At the r2SCAN+rVV10 level, Ba2CoRhN2 in P-3m1 shows a bulk modulus of 64 GPa.
At the r2SCAN level, CuAu-ordered CuInTe2 in P-4m2 shows a bulk modulus of 49 GPa. Experimentally, CuInTe2 (chalcopyrite, I-42d) has a bulk modulus of 36 GPa.
According to r2SCAN, EuNb3S6 in P6322 has a bulk modulus of 68 GPa.
According to r2SCAN, Li3Pd2Ag4Al3 in I4/mmm has a bulk modulus of 92 GPa.
According to r2SCAN, BaCaMg4P4 in P-3m1 has a bulk modulus of 58 GPa.
At the r2SCAN level, MgAuGa in P-62m (nonmagnetic calculation) shows a bulk modulus of 86 GPa.
According to r2SCAN, CeAu2Sn in Fm-3m has a bulk modulus of 84 GPa.
According to r2SCAN, La2SiB7 in Cmmm has a bulk modulus of 153 GPa.
According to r2SCAN+rVV10, LiGa2BrCl6 in C2 has a bulk modulus of 9 GPa.
According to r2SCAN, YSc2TiN4 in I4/mmm has a bulk modulus of 215 GPa.
According to r2SCAN, sodium yttrium double carbonate in R-3 has a bulk modulus of 53 GPa.
At the r2SCAN level, MgCoAl5 in P4/mmm shows a bulk modulus of 97 GPa.
At the PBE level, ScWC2 in I41/amd shows a bulk modulus of 266 GPa.
At the r2SCAN level, A15 V3Co shows a bulk modulus of 229 GPa.
At the r2SCAN level, EuTaO3 in Pm-3m shows a bulk modulus of 204 GPa.
According to r2SCAN, LaCuIn in P-62m has a bulk modulus of 66 GPa.